harmonic transition-state theory on r2SCAN+rVV10//rev-vdW-DF2 run on the reaction CH3NC(CH3)(O)NCH3* → CH3NC(CH3)O* + CH3N* on Ru(10-15) (remark: the same calculation in rev-vdW-DF2 missed its lab check on barriers) finished: decadic logarithm of the forward rate coefficient in s⁻¹ at 200 °C = 7.9, decadic logarithm of the forward rate coefficient in s⁻¹ at 300 °C = 9.0, decadic logarithm of the forward rate coefficient in s⁻¹ at 400 °C = 9.8, log10(k_rev/s⁻¹) at 300 °C, per site at unit coverages = -5.7
harmonic transition-state theory on r2SCAN+rVV10//rev-vdW-DF2 run on reaction Ni(iPr-amd)* + H* → Ni* + HiPr-amd* on Si-terminated NiSi2(111), HiPr-amd: N,N'-diisopropylacetamidine, iPr-amd: N,N'-diisopropylacetamidinate (remark: the same calculation in rev-vdW-DF2 missed its lab check on barriers; a much lower path may exist) finished: base-10 logarithm of the per-site forward rate constant in s⁻¹ at 200 °C and unit coverages = -4.9, base-10 logarithm of the per-site forward rate constant in s⁻¹ at 300 °C and unit coverages = -1.8, base-10 logarithm of the per-site forward rate constant in s⁻¹ at 400 °C and unit coverages = 0.4, log10(k_rev/s⁻¹) at 300 °C, per site at unit coverages = 6.2
harmonic transition-state theory on rev-vdW-DF2 run on reaction Al(CH3CH(CH2)CH3)2(CH2CHCH2)* → Al(CH3CH(CH2)CH3)2* + CH2CHCH2* on Al/Co-terminated CoAl(110) (remark: this method missed its lab check on barriers; a bond is so stretched that an adsorbate may be little more than its pieces; the program warned about an electronic state; no saddle, as the path falls straight to the products) finished: decadic logarithm of the forward rate coefficient in s⁻¹ at 200 °C = 12.5, decadic logarithm of the forward rate coefficient in s⁻¹ at 300 °C = 12.6, decadic logarithm of the forward rate coefficient in s⁻¹ at 400 °C = 12.7
harmonic transition-state theory on r2SCAN+rVV10//rev-vdW-DF2 run on CH3I* dissociation to CH3* + I* at the (0001) surface of cobalt (remark: the same calculation in rev-vdW-DF2 missed its lab check on barriers) finished: decadic logarithm of the forward rate coefficient in s⁻¹ at 200 °C = 12.0, decadic logarithm of the forward rate coefficient in s⁻¹ at 300 °C = 12.3, decadic logarithm of the forward rate coefficient in s⁻¹ at 400 °C = 12.6, log10(k_rev/s⁻¹) at 300 °C, per site at unit coverages = -3.2, base-10 logarithm of the reactive sticking coefficient at 300 °C = 0.0
harmonic transition-state theory on RPBE//rev-vdW-DF2 run on reaction Ir(Me-amd)* + O* → Ir(CH3NC(CH3)NCH2)* + OH* on Ir(111), Me-amd: N,N'-dimethylacetamidinate finished: base-10 logarithm of the per-site forward rate constant in s⁻¹ at 200 °C and unit coverages = -1.5, base-10 logarithm of the per-site forward rate constant in s⁻¹ at 300 °C and unit coverages = 1.0, base-10 logarithm of the per-site forward rate constant in s⁻¹ at 400 °C and unit coverages = 2.8, log10(k_rev/s⁻¹) at 300 °C, per site at unit coverages = 6.5
harmonic transition-state theory on optB88-vdW//rev-vdW-DF2 run on Ta(NH)I5* → TaI5* + NH* on the N-terminated ε-TaN(10-11) surface (remark: the same calculation in rev-vdW-DF2 missed its lab check on barriers; a pose with a barely broken bond is lower; the path may rise further; the barrier may be far too high, as the path may not begin at the reactant's lowest pose; only an estimate, as no saddle converged; a reactant or product has no intact minimum) finished: decadic logarithm of the forward rate coefficient in s⁻¹ at 200 °C = 10.7, decadic logarithm of the forward rate coefficient in s⁻¹ at 300 °C = 11.1, decadic logarithm of the forward rate coefficient in s⁻¹ at 400 °C = 11.4
harmonic transition-state theory on RPBE//rev-vdW-DF2 run on CH3N(C)CH2CNCH2* dissociation to CH3N(C)CH2CNCH* + H* at the (111) surface of nickel finished: decadic logarithm of the forward rate coefficient in s⁻¹ at 200 °C = 8.6, decadic logarithm of the forward rate coefficient in s⁻¹ at 300 °C = 9.5, decadic logarithm of the forward rate coefficient in s⁻¹ at 400 °C = 10.1, log10(k_rev/s⁻¹) at 300 °C, per site at unit coverages = 7.9
harmonic transition-state theory on rev-vdW-DF2 run on *SiH4 → *SiH3 + *H on Mo(110) predosed with chlorine to 5.3 atoms nm⁻², cell cross-section 1.12 nm^2 (remark: this method missed its lab check on clean surfaces' barriers; the layer rearranges into a higher form than its reference, and a lower one may exist; it may split as it lands) finished: decadic logarithm of the forward rate coefficient in s⁻¹ at 200 °C = 12.9, decadic logarithm of the forward rate coefficient in s⁻¹ at 300 °C = 13.0, decadic logarithm of the forward rate coefficient in s⁻¹ at 400 °C = 13.0
harmonic transition-state theory on optB88-vdW//rev-vdW-DF2 run on reaction AlH(MeCp)* → AlH* + (MeCp)* on Al/Sc-terminated Al3Sc(111) (remark: the same calculation in rev-vdW-DF2 missed its lab check on barriers) finished: decadic logarithm of the forward rate coefficient in s⁻¹ at 200 °C = 7.3, decadic logarithm of the forward rate coefficient in s⁻¹ at 300 °C = 8.3, decadic logarithm of the forward rate coefficient in s⁻¹ at 400 °C = 9.1, log10(k_rev/s⁻¹) at 300 °C, per site at unit coverages = 5.5
harmonic transition-state theory on rev-vdW-DF2 run on TiCl2* + H* → TiCl* + HCl* on TiN(100) (N/Ti termination) (remark: this method missed its lab check on barriers; the saddle is only one stage's, and another may be higher; freeing the products takes more than this barrier; DFT didn't follow the whole path; a reactant or product has no intact minimum) finished: base-10 logarithm of the per-site forward rate constant in s⁻¹ at 200 °C and unit coverages = -15.0, base-10 logarithm of the per-site forward rate constant in s⁻¹ at 300 °C and unit coverages = -9.8, base-10 logarithm of the per-site forward rate constant in s⁻¹ at 400 °C and unit coverages = -6.2
harmonic transition-state theory on rev-vdW-DF2 run on surface dissociation step AlHCl* + * → AlH* + Cl* on Al/Ni-terminated NiAl(110) (remark: this method missed its lab check on barriers; the saddle has no imaginary mode on a rigid slab) finished: decadic logarithm of the forward rate coefficient in s⁻¹ at 200 °C = 5.9, decadic logarithm of the forward rate coefficient in s⁻¹ at 300 °C = 7.0, decadic logarithm of the forward rate coefficient in s⁻¹ at 400 °C = 7.8, log10(k_rev/s⁻¹) at 300 °C, per site at unit coverages = 12.2
harmonic transition-state theory on RPBE//rev-vdW-DF2 run on TiBr4* + Al* -> TiBr3* + AlBr* step on the Al-terminated Al3Ti(110) slab (remark: the program warned about an electronic state) finished: base-10 logarithm of the per-site forward rate constant in s⁻¹ at 200 °C and unit coverages = 8.2, base-10 logarithm of the per-site forward rate constant in s⁻¹ at 300 °C and unit coverages = 9.1, base-10 logarithm of the per-site forward rate constant in s⁻¹ at 400 °C and unit coverages = 9.7, log10(k_rev/s⁻¹) at 300 °C, per site at unit coverages = 6.0
harmonic transition-state theory on RPBE//rev-vdW-DF2 run on SiCl2I_ads → SiCl2_ads + I_ads step on the Ru/Si-terminated surface of CsCl-type RuSi(110) (remark: the saddle has no imaginary mode on a rigid slab) finished: decadic logarithm of the forward rate coefficient in s⁻¹ at 200 °C = 9.0, decadic logarithm of the forward rate coefficient in s⁻¹ at 300 °C = 9.7, decadic logarithm of the forward rate coefficient in s⁻¹ at 400 °C = 10.2, log10(k_rev/s⁻¹) at 300 °C, per site at unit coverages = 8.0
harmonic transition-state theory on r2SCAN+rVV10//rev-vdW-DF2 run on CH2CCH* → CH2C* + CH* on the Ni/Si-terminated NiSi(010) surface (b < a < c) (remark: the same calculation in rev-vdW-DF2 missed its lab check on barriers) finished: decadic logarithm of the forward rate coefficient in s⁻¹ at 200 °C = -6.2, decadic logarithm of the forward rate coefficient in s⁻¹ at 300 °C = -2.8, decadic logarithm of the forward rate coefficient in s⁻¹ at 400 °C = -0.3, log10(k_rev/s⁻¹) at 300 °C, per site at unit coverages = -3.6
harmonic transition-state theory on optB88-vdW//rev-vdW-DF2 run on the reaction CH3NH* → CH3N* + H* on Si/Ti-terminated C54-TiSi2(131) (axes a < b < c) (remark: the same calculation in rev-vdW-DF2 missed its lab check on barriers) finished: decadic logarithm of the forward rate coefficient in s⁻¹ at 200 °C = 3.4, decadic logarithm of the forward rate coefficient in s⁻¹ at 300 °C = 5.1, decadic logarithm of the forward rate coefficient in s⁻¹ at 400 °C = 6.3, log10(k_rev/s⁻¹) at 300 °C, per site at unit coverages = -0.1
harmonic transition-state theory on rev-vdW-DF2 run on AlH(CH3)I(a) → AlHI(a) + CH3(a), θ-CuAl2(001), Al termination (remark: this method missed its lab check on barriers) finished: decadic logarithm of the forward rate coefficient in s⁻¹ at 200 °C = 5.9, decadic logarithm of the forward rate coefficient in s⁻¹ at 300 °C = 6.9, decadic logarithm of the forward rate coefficient in s⁻¹ at 400 °C = 7.6, log10(k_rev/s⁻¹) at 300 °C, per site at unit coverages = 8.9, base-10 logarithm of the reactive sticking coefficient at 300 °C = 0.0